DFT results

Within LDA, Mg4ZnSSe4 (space group P1) is found to have an energy of mixing ΔE_mix (reference states: Zn5SSe4 and Mg5SSe4, both in space group I-4) of 7.430 meV/atom.